DFT results

According to ωB97M-V/C-PCM//B3LYP-D4, the aqueous cleavage of the In-O bond of In(OH)2(H2O)-OSn(OH)3 (a cluster model of an oxide of In, Ga, Zn or Sn, such as IGZO or ITO) by HF2⁻ (with 3 extra explicit water molecules and 1 M etchant, route where the new group first attaches to the metal) (remark: this method missed its lab check; includes the metal's uptake of water; the metal may hold too few waters; forms with a further bridge, which can be much lower, were left out) has a Gibbs energy of the reactant complex relative to the separated reactants (25 °C) of -73.2 kJ/mol, a Gibbs energy of the first transition state relative to the separated reactants (In-F forms, 25 °C) of -62.1 kJ/mol, a Gibbs energy of the first intermediate relative to the separated reactants (with the bond whole and a new group other than water on the metal, 25 °C) of -132.6 kJ/mol, a Gibbs energy of the second transition state relative to the separated reactants (In-F forms, 25 °C) of -95.3 kJ/mol, a Gibbs energy of the second intermediate relative to the separated reactants (with the bond whole and a new group other than water on the metal, 25 °C) of -129.2 kJ/mol and a Gibbs energy of the product complex relative to the separated reactants (25 °C) of -98.7 kJ/mol.

According to ωB97X-D3(BJ), gaseous Sc(SiH3)3⁺ (doublet, rearranged, cation of: tris(silyl)scandium) has a zero-point energy of 2.058 eV.

At the r²SCAN level, an O atom (bonded to 1 Ga and 3 Zn; to 1 Ga and 2 Zn without the defect; 3.11 Å from the defect) at interstitial H (charge -1; as a hydroxyl; nearest metals Ga at 2.3 Å, Zn at 2.6 Å, Ga at 2.7 Å, Zn at 2.9 Å and Zn at 3.3 Å) in amorphous 1:3:2 indium-gallium-zinc oxide (remark: such values missed their lab check; a learned potential made the glass; metals trap two of the electrons, and in HSE06 such forms are almost never as stable as charge +1; the sign means little, as η is near 1) shows a quadrupole coupling C_Q of ¹⁷O of 3.50 MHz and a field-gradient asymmetry η of 0.93.

According to harmonic transition-state theory on RPBE//rev-vdW-DF2, the RuCl(CO)₃* → RuCl(CO)₂* + CO* step on ruthenium/silicon-terminated CsCl-type RuSi(110) (remark: the saddle has no imaginary mode on a rigid slab) has a log10 of the forward rate constant in s⁻¹ (200 °C) of 11.4, a log10 of the forward rate constant in s⁻¹ (300 °C) of 11.7, a log10 of the forward rate constant in s⁻¹ (400 °C) of 11.9 and a log10 of the backward rate constant in s⁻¹ (300 °C, per site at unit coverages) of 5.7.

At the r²SCAN level, the Si–Na complex (Si_{Zn}–Na_{Zn}) in zinc monoxide (ZnO) (charge +1, atom: Si with 4 O at 1.63 to 1.67 Å, part of the defect) shows a Bader charge of Si (ground state) of 3.19 e.

According to RPBE, grain boundary self-diffusion along the (101̄2)[12̄10] symmetric tilt boundary in hcp Ti (remark: the same calculation in r2SCAN missed its lab check; not relaxed in its magnetic state) has a formation energy of the Ti vacancy of 1.25 eV.

According to r²SCAN, an O vacancy near the interface of amorphous HfO2 on amorphous InGa3Zn2O8 (1.0 Å into the amorphous HfO2 from interface 1, total charge 0, reaction: the O vacancy + H2 → 2 H on its cations) (remark: one path at one site in one model; the H2 is bound to the site; not checked against measurements) has an energy of the transition state relative to the neutral site alone and H2 in the gas of 0.06 eV and an energy of the final state relative to the neutral site alone and H2 in the gas of -1.50 eV.

At the r2SCAN+rVV10 level, the reaction [C11H19O2]* + RuO4 → [C11H19O2]O2RuO2* at a full inhibitor layer of 2,2,6,6-tetramethyl-3,5-heptanedione (enol) (bound by Hthd + OH* → C11H19O2* + H2O; 1.4 per nm²), less one molecule per cell, on non-crystalline SiO₂ with 4.1 surface OH groups per square nanometer (simulation cell cross-section 1.45 nm²) (remark: not checked against measurements; one patch of a glass that a learned potential made; other bonds change too; the slab has a lower form) shows a reaction energy (from the separated reactants to the adsorbed products) of -1.49 eV.

At the r2SCAN+rVV10 level, perovskite SrTiO3 with 1 Al for Ti and 1 Ta for Ti in 4 formula units (lowest arrangement found, stress-free, space group P4/m, pseudocubic axes a ≤ b ≤ c) (remark: this method missed its lab check; omits the quantum motion that keeps real SrTiO3 non-polar) shows a soft-mode frequency along a of 104 cm-1, a soft-mode frequency along b of 104 cm-1, a soft-mode frequency along c of 83 cm-1, a soft-mode share of the ionic permittivity along a of 0.11, a soft-mode share of the ionic permittivity along b of 0.11 and a soft-mode share of the ionic permittivity along c of 0.89.

At the HSE06 on r2SCAN geometries level, an In atom (bonded to 6 O; to 5 O without the defect; 2.64 Å from the defect) at an O vacancy (charge +2; the missing O was bonded to 3 In; nearest metals In at 2.3 Å, In at 2.5 Å, In at 2.6 Å, In at 2.6 Å and Ga at 3.5 Å) in amorphous In-Ga oxide (In:Ga = 3:1) (remark: such values missed their lab check, which had only other elements; a learned potential made the glass) shows a quadrupole coupling C_Q of ¹¹⁵In of 120 MHz.

According to LDA, wurtzite AlN with 16.7% Gd on the cation sublattice ((0001) film, ε_xx = ε_yy = 0%, single SQS cell (Al₄₀Gd₈N₄₈), single ferroelectric domain) (remark: not checked against measurements) has an elastic constant C11 of 307 GPa, an elastic constant C12 of 140 GPa, an elastic constant C13 of 121 GPa, an elastic constant C33 of 290 GPa and an elastic constant C44 of 88 GPa.

At the harmonic transition-state theory on RPBE//rev-vdW-DF2 level, the loss of one H atom from adsorbed AlH₂Cl to the Al/Co-terminated CoAl(110) surface, leaving AlHCl* and H* shows a log10 of the forward rate constant in s⁻¹ (200 °C) of 13.0, a log10 of the forward rate constant in s⁻¹ (300 °C) of 13.1, a log10 of the forward rate constant in s⁻¹ (400 °C) of 13.1, a log10 of the backward rate constant in s⁻¹ (300 °C, per site at unit coverages) of 11.6 and a log10 of the reaction probability per collision from the gas (300 °C) of 0.0.

At the r2SCAN+rVV10 level, one H2 molecule on free-standing monolayer 1H-MoS2 with two S vacancies, one in each face and as close as they can be (remark: the gas bonds to the opening on its way, and may stay there; the molecule splits and forms again on the way; the molecule can also react with the sheet) shows a zero-point correction to the energy relative to the free gas (at the transition state for passing through) of 0.110 eV.

At the CCSD(T)//ωB97X-D3(BJ) level, the gas-phase dissociative electron attachment e⁻ + SiH2Me2 → SiHMe2⁻ + H (remark: not checked against measurements) shows a thermochemical threshold energy at 0 K of 3.00 eV.

According to r2SCAN+rVV10, the reaction O-[C4H12NSi]* + Mo(NtBu)2(NMe2)2 → O-Mo(NtBu)2(NMe2)* + [C4H12NSi]NMe2 (Mo(NtBu)2(NMe2)2 = bis(tert-butylimido)bis(dimethylamido)molybdenum) at a full inhibitor layer of bis(dimethylamino)dimethylsilane (bound by SiMe2(NMe2)2 + H* → SiC4H12N* + C2H7N; 1.8 per nm²), less one molecule per cell, on non-crystalline Al₂O₃ with 7.2 surface OH groups per square nanometer (simulation cell cross-section 1.11 nm²) (remark: an unconfirmed saddle; one patch of a glass that a learned potential made; other bonds change too; the slab has a lower form) has a reacting Si-N distance at the transition state of 1.81 Å, a reacting Mo-O distance at the transition state of 1.97 Å, a reacting Si-O distance at the transition state of 2.49 Å and a reacting Mo-N distance at the transition state of 2.35 Å.

At the GGA-PBEsol level, Mo self-diffusion along the Σ3 (110) twist grain boundary in bcc Mo (remark: the same calculation in r2SCAN missed its lab check) shows a migration barrier of the Mo vacancy (along [1-12]) of 1.03 eV, a migration barrier of the Mo vacancy (along [1-1-1]) of 0.89 eV, a migration barrier of the Mo self-interstitial (along [1-12]) of 0.14 eV and a migration barrier of the Mo self-interstitial (along [1-1-1]) of 0.21 eV.

At the HSE06+rVV10 on r2SCAN+rVV10 geometries level, one Bi atom on free-standing monolayer 1H-MoS2 with two S vacancies, one in each face and as close as they can be (where it lands, in a periodic sheet of 79 atoms) shows a highest filled level relative to the vacuum (on the atom's side) of -5.93 eV and a lowest empty level relative to the vacuum (on the atom's side) of -5.19 eV.

At the r2SCAN+rVV10 level, Hf(OEt)4 adsorbed on Ru(0001), with a full layer of H in fcc hollows (not dissociated, surface concentration 0.63E14 cm-2) (remark: at best metastable, as a reacted form is lower in r2SCAN+rVV10) shows a net Bader charge on the adsorbate of -0.01 e and a work function change on adsorption of -0.66 eV.

At the a collision-limit estimate on r2SCAN-D4//PBE0-D3(BJ) level, the gas-phase reaction SeMe(OEt) → SeMe + OEt (remark: not checked against measurements) shows a log10 of an upper bound on the high-pressure rate constant in s⁻¹ (200 °C) of -3.6, a log10 of an upper bound on the high-pressure rate constant in s⁻¹ (300 °C) of 0.3 and a log10 of an upper bound on the high-pressure rate constant in s⁻¹ (400 °C) of 3.1.

At the HSE06-D3(BJ)//r2SCAN+rVV10 level, the reaction GaCl* + F* + HCl(g) → GaCl2* + HF(g) at a top Ga atom (originally bonded to 6 F) on six-coordinated surface site of GaF₃(011̄2) (2.01 nm^2 surface supercell) (remark: not checked against measurements; a state may be metastable) shows a reaction energy of the ligand's uptake of 0.13 eV.

At the r2SCAN+rVV10//rev-vdW-DF2 level, L12 trinickel silicide shows a harmonic enthalpy of formation at 298 K of -0.447 eV/atom.

At the r²SCAN level, an extra Ge atom in hydrogenated amorphous silicon nitride (SiN:H) with 20% H (charge 0, mean over cells' lowest sites) (remark: this method missed its lab check; the glass is a bond-switching model; the guest binds to a flaw of the glass in some cells) shows a distance from Ge to its nearest atom of 1.66 Å.

According to r2SCAN+rVV10, one Y atom on free-standing monolayer 1H-WS2 with two neighbouring empty S columns (at the transition state for passing through) has a deformation energy of the sheet of 3.51 eV.

At the GGA-PBEsol level, Si_ad on Si-terminated C49-HfSi₂(021) (unreconstructed) (remark: not checked against measurements; another, rearranged cut of this plane is lower; this ideal face wouldn't be stable in equilibrium) shows an effective formation energy (against the bulk, stoichiometric crystal at 300 °C) of -0.29 eV.

According to PBE0-D3(BJ), the gas-phase reaction SiH3(NsBu2) + NH3 → SiH2(NH2)(NsBu2) + H2 has a magnitude of the transition state's imaginary frequency of 1351 cm-1, a N-H distance in the transition state (breaking bond) of 1.211 Å, a Si-H distance in the transition state (breaking bond) of 1.897 Å, a H-H distance in the transition state (forming bond) of 1.129 Å and a Si-N distance in the transition state (forming bond) of 1.885 Å.

According to scalar-relativistic PBE0, a neutral Zr atom interacting with a neutral Ba atom in vacuum (lowest state found, impact parameter b = 0, vs. E_cm) (remark: not checked against measurements) has a distance of closest approach (at 1 eV) of 2.184 Å, a distance of closest approach (at 3 eV) of 2.049 Å, a distance of closest approach (at 10 eV) of 1.820 Å, a distance of closest approach (at 30 eV) of 1.564 Å, a distance of closest approach (at 100 eV) of 1.261 Å and a distance of closest approach (at 300 eV) of 0.977 Å.

At the r2SCAN+rVV10 level, tetragonal-phase (P4mm) PbTiO₃(001) with SrO-terminated SrRuO₃(001) top and bottom contacts shorted together (17 cation planes thick, ending in TiO2, cubic perovskite SrRuO3 strained to fit the film, abrupt single-domain model, with Sn in place of all the outermost cations at its top interface, polarized away from the top interface, planes counted from the interface that the polarization points away from) (remark: not checked against measurements) shows an out-of-plane polar cation-anion offset in cation plane 1 of 0.38 Å, an out-of-plane polar cation-anion offset in cation plane 2 of 0.26 Å, an out-of-plane polar cation-anion offset in cation plane 3 of 0.18 Å, an out-of-plane polar cation-anion offset in cation plane 4 of 0.26 Å, an out-of-plane polar cation-anion offset in cation plane 5 of 0.20 Å and an out-of-plane polar cation-anion offset in cation plane 6 of 0.25 Å.

At the HISS level, oxygen vacancy (V_O) close to the interface between amorphous HfO₂ and amorphous InGaZn₄O₇ (z = 4.0 Å into a-InGaZn₄O₇ (z = 0 at interface 1), bonding neighbors: 1 In, 3 Zn) (remark: one site in one model; one charge is only metastable; the glass itself may hold the carrier; a nearby site is lower; a lower state of another sort isn't counted; not converged with the cell's size; a lower structure may be missing; the same calculation in HSE06 missed its lab check) shows a transition level above valence band of amorphous InGaZn4O7 (+2/+1) of 3.52 eV.

According to r²SCAN, an O atom (bonded to 1 In and 2 Ga; 2.95 Å from the defect) at interstitial H (charge -1; as a hydroxyl; nearest metals Ga at 2.5 Å, Ga at 2.5 Å, Ga at 2.7 Å, Ga at 3.0 Å and Ga at 3.1 Å) in amorphous In-Ga mixed oxide with a molar In-to-Ga ratio of 1:5 (remark: such values missed their lab check; a learned potential made the glass; metals trap two of the electrons, and in HSE06 such forms are almost never as stable as charge +1; includes a lasting rearrangement of the glass) has a quadrupole coupling C_Q of ¹⁷O of 4.93 MHz and a field-gradient asymmetry η of 0.63.

At the rev-vdW-DF2 level, the surface reaction Ni(CH₃)Cl(ads) + H(ads) → NiCl(ads) + CH₄(ads) on Al/Ni-terminated NiAl(110) (remark: this method puts whole depositions too far uphill) shows a reaction energy (each species adsorbed separately) of -0.23 eV.

According to rev-vdW-DF2//r2SCAN+rVV10, RuCp2 adsorbed on fluorinated monoclinic HfO2(001), with 7.6 bridging F per nm² (not dissociated, surface concentration 0.95E14 cm-2) (remark: not checked against measurements; one of several forms of this termination; the surface is metastable, as it has a lower form) has an adsorption energy (negative if bound) of -0.57 eV.

According to r²SCAN, GaN (P63mc) with Ge on 2.78% of the Ga sites (1.2×10²¹ cm⁻³) (periodic array of neutral dopants, at the undoped r2SCAN lattice, no spin-orbit coupling) (remark: not checked against measurements) has a Fermi level above the conduction band edge (undoped host with as many electrons in rigid bands) of 1.338 eV and a density of states at the Fermi level (undoped host with as many electrons in rigid bands) of 2e+21 per eV per cm³.